Simulation summary

PBEsol ΔSCF on r²SCAN+rVV10 geometries gives an Al atom (bonded to 2 C, and to N of the surface) of intact adsorbed AlMe3 on bare GaN(10-10) (coverage 1.01 per nm²) (remark: not checked against measurements; partly dissociated, with a bond stretched by over 18%; at best metastable, as a reacted form is lower) an EB(Al 2p3/2) − EB(Al 2p3/2, Al bonded to 3 C in gaseous AlMe3) of -0.86 eV.
PBEsol ΔSCF on r²SCAN+rVV10 geometries predicts that an Al atom (in C2H6Al; bonded to 2 C, and to 2 Cl of the surface) of reacted AlMe3 (split into C2H6AlCl (with Cl from the slab, on Cl) and CH3 (on Si)) on Si₀.₅Ge₀.₅(100)-(2×1) with the dangling bond of every dimer atom saturated by one Cl (adsorption density 0.82 nm⁻²) (remark: not checked against measurements; one random arrangement of the alloy; other products may be lower) has an EB(Al 2p3/2) − EB(Al 2p3/2, Al bonded to 3 C in gaseous AlMe3) of -0.54 eV.
HSE06 ΔSCF on r²SCAN+rVV10 geometries predicts that an Al atom (bonded to 3 Cl, and to F of the surface) of intact adsorbed AlCl3 on fluorinated monoclinic HfO₂(1̄11) with a surface F density of 18.3 × 10¹⁴ cm⁻² (adsorption density 0.76 nm⁻²) (remark: not checked against measurements; the surface is metastable, as it has a lower form; a bond of the surface opens) has a shift in Al 2p3/2 core ionisation energy relative to aluminum attached to 3 Cl in AlCl₃ gas of -0.43 eV.
HSE06 ΔSCF on r²SCAN+rVV10 geometries gives a surface Al atom (bonded to 5 O, and to N of the adsorbate; 1.9 Å below the adsorbate-free surface's top heavy atom) beside intact adsorbed (3-aminopropyl)triethoxysilane on a-Al₂O₃ functionalized with OH at 7.2 groups/nm² (adsorption density 0.45 nm⁻²) (remark: its lab check passed, but had no case like this; one small patch, and a learned potential made the glass; the surface is metastable, as it has a lower form) an Al 2p3/2 binding energy shift relative to the substrate peak of 0.40 eV.
PBEsol ΔSCF on r²SCAN+rVV10 geometries gives a surface Al atom (bonded to 6 Ru and 4 Al, and to 2 C and Co of the adsorbate; 0.2 Å below the adsorbate-free surface's top heavy atom) beside intact adsorbed dicobalt hexacarbonyl tert-butylacetylene on clean RuAl(110) (adsorption density 1.00 nm⁻²) (remark: its lab check passed, but had no case like this; partly dissociated, with a bond stretched by over 18%; at best metastable, as a reacted form is lower) an Al 2p3/2 binding energy shift relative to the substrate peak of 0.60 eV.
PBEsol ΔSCF on r²SCAN+rVV10 geometries gives an Al atom (bonded to 3 C, and to N of the surface) of intact adsorbed AlEt3 on Si(100)-(2×1), with one NH2 and one H on each dimer, and every NH2 on the same side of the row (coverage 0.85 per nm²) (remark: not checked against measurements) a ΔBE(Al 2p3/2) relative to Al bound to 3 C in TEAl vapor of -2.92 eV.
HSE06 ΔSCF on r²SCAN+rVV10 geometries gives an Al atom (in CH3Al; bonded to C, and to 3 O of the surface) of the adsorbed product of the step O-H* + O-AlMe2* → (O)2AlMe* + CH4 (earlier: AlMe3 monomer binds at O-H and loses Me as CH4) on amorphous Ta2O5 with 4.7 OH per nm² (coverage 0.79 per nm²) (remark: not checked against measurements; one small patch, and a learned potential made the glass; the surface is metastable, as it has a lower form; the product may have lower forms) an EB(Al 2p3/2) − EB(Al 2p3/2, Al bonded to 3 C in gaseous AlMe3) of -0.82 eV.
r²SCAN ΔSCF on r²SCAN+rVV10 geometries gives a surface Al atom (bonded to 3 N, and to C of the adsorbate; 1.8 Å below the adsorbate-free surface's top heavy atom; one of 2 alike) beside intact adsorbed SiMe3Cl on AlN(0001), with three F for every four top Al atoms (coverage 1.00 per nm²) (remark: its lab check passed, but had no case like this; the slab has an unscreened polarization field; the slab's own field lowers the top's lines by roughly 0.55 eV against the substrate's; at best metastable, as a reacted form is lower; a bond of the surface opens) an Al 2p3/2 binding energy shift relative to the substrate peak of 0.69 eV and an Al 2p3/2 XPS shift due to initial-state effects, measured from the substrate's own peak of 0.58 eV.